Computed values

With optB88-vdW//rev-vdW-DF2, we obtain for the cyclo[C(CHCH3)CHCHCHCHCH] surface species on ruthenium (10-11) (remark: the same calculation in rev-vdW-DF2 missed its lab check) a ΔE_form (ref. CH4(g) and H2(g)) of 4.84 eV.